DFT results

[N12] TaRuAu(110) slab (space group I4mm, no. 107), 4.7 Å film: work function Φ = 4.5 eV
[DFT-HSE06] Zr2Ge, (100) film, about 8 Å thick, with Sb for the outermost Ge: work function Φ = 3.7 eV
[DFT-r2SCAN] ScMn2Al5 (space group I4/mmm), (100) surface, 7.8 Å film: work function Φ = 4.3 eV
[DFT-HSE06] MgTi2Nb (space group P4/mmm), (110) surface, 4.7 Å film: work function Φ = 3.9 eV
[HLE17] Zr2Ti2BiSb (space group I4mm), (100) surface, 6.0 Å film: work function Φ = 4.2 eV
[rev-vdW-DF2] Mg2Ir3Sb(10-10) slab (space group P-3m1, no. 164), 3.8 Å film: work function Φ = 4.3 eV
[DFT-PBEsol] KBaSb(10-10) slab (space group P6_3/mmc, no. 194), 10.3 Å film: work function Φ = 3.3 eV
[optB88-vdW] Pt2ZnSi2 (space group C2/m), (110) surface, 4.1 Å film: work function Φ = 4.8 eV
[DFT-PBEsol] PdNiP, thin (100)-oriented layer, about 14 Å thick (on the ordered crystal's own axes), with Co for the outermost Ni: work function Φ = 5.1 eV
[rev-vdW-DF2] manganese thiogallate (space group R3m, no. 160), two-dimensional crystal, 1 layer (remark: doubtful): work function Φ = 5.8 eV
[DFT-PBEsol] Hf3S2SeTe3, V_Se^{×} in a sheet, 36-atom cell (remark: doubtful): work function Φ = 4.4 eV
[r2SCAN+D3(BJ)-ATM] Ba7Sr4Ca(10-10) slab (space group P-3m1, no. 164), 5.8 Å film: work function Φ = 2.4 eV
[DFT-r2SCAN] TaAlB(001) slab (space group Cmcm, no. 63), 6.2 Å film: work function Φ = 4.2 eV
[DFT-HSE06] Ba4Mg5Y(110) slab (space group P4/mmm, no. 123), 11.6 Å film: work function Φ = 2.5 eV
[DFT-HSE06] TiTa2NbC4(110) slab (space group P4/mmm, no. 123), 8.8 Å film: work function Φ = 3.5 eV
[DFT (LDA)] ordered Hf0.5Ti0.5N(10-10) slab (space group P-3m1, no. 164), 8.9 Å film: work function Φ = 3.8 eV
[DFT-HSE06] Au3Ag3In2(11-20) slab (space group P3m1, no. 156), 7.4 Å film: work function Φ = 4.2 eV
[DFT-r2SCAN] LaRuIrP2(100) slab (space group P4/nmm, no. 129), 6.3 Å film: work function Φ = 3.8 eV
[BEEF-vdW] Pt7Ni4(100) slab (space group P-1, no. 2), 9.1 Å film: work function Φ = 5.5 eV
[DFT-r2SCAN] Ag3Cu7(101) slab (space group P4/mmm, no. 123), 11.2 Å film: work function Φ = 4.3 eV
[r2SCAN+D3(BJ)] ThIrAl(10-10) slab (space group P-62m, no. 189), 6.2 Å film: work function Φ = 2.7 eV
[HISS] Hf3Rh2CuGaAl2(010) slab (space group Amm2, no. 38), 6.2 Å film: work function Φ = 4.3 eV
[DFT-PBEsol] palladium silicide(100) slab (space group P4/nmm, no. 129), 5.6 Å film: work function Φ = 4.6 eV; vs measured: Pd2Si (P-62m): work function 5.1 eV
[DFT-r2SCAN] Ag8Zn2Ga, thin (001)-oriented layer, about 12 Å thick (on the ordered crystal's own axes), with Au for the outermost Ag: work function Φ = 4.5 eV
[DFT-r2SCAN] Mn2IrSi(110) slab (space group F-43m, no. 216), 4.1 Å film: work function Φ = 4.1 eV
[r2SCAN+SOC] YRu4Sn6(001) slab (space group I-42m, no. 121), 9.8 Å film: work function Φ = 4.8 eV
[BEEF-vdW] HfZrCN (space group P3m1), (11-20) surface, 4.8 Å film: work function Φ = 3.6 eV
[DFT-PBEsol] Y4TaN5(110) slab (space group I4, no. 79), 15.8 Å film: work function Φ = 2.2 eV
[DFT-HSE06] LiAuP2 (space group C2/m), (010) surface, 14.5 Å film: work function Φ = 5.1 eV
[r2SCAN+SOC] V3W3Mo(100) slab (space group P-1, no. 2), 9.2 Å film: work function Φ = 4.2 eV
[HISS] Pd5Au7, thin (100)-oriented layer, about 13 Å thick ({10-12} on the underlying hexagonal axes), with Ni for the outermost Au: work function Φ = 4.9 eV
[r2SCAN+D3(BJ)-ATM] CaCu2Al(10-10) slab (space group P6_3/mmc, no. 194), 3.6 Å film (remark: doubtful): work function Φ = 3.0 eV